Computed values

We ran SCAN on Sb replacing Si (site 1 of 2) in Si4TaTi3 (space group No. 47) (1 in 16) (remark: doubtful: it includes the strain energy of another functional's geometry) and found that its substitution energy is 0.9 eV.
When Ga replacing Al (next to 3 Ag, 6 Al and 3 Cu) in AgAl2Cu2 (space group No. 160) (1 in 14) is calculated with vdW-DF-C09 (remark: doubtful: it includes the strain energy of another functional's geometry), the substitution energy is 0.2 eV.
We ran PET-OMat-S (machine-learned potential) on Al replacing Sn in wurtzite tin carbide (1 in 18) and found that its substitution energy is -1.0 eV.
When Ga replacing Mo in MoO4Ta (space group No. 187) (1 in 4) is calculated with rev-vdW-DF2 (remark: doubtful), the substitution energy is 4.1 eV.